Simulation summary

Crystal & Symmetry & System & Functional & Work function φ [eV] \\
\hline
lutetium monosulfide(10-10) & P6_3/mmc & 15.7 Å film & vdW-DF2 & 3.41 \\
Mg2Au3(0001) & P-3m1 & 5.6 Å film & r²SCAN & 3.83 \\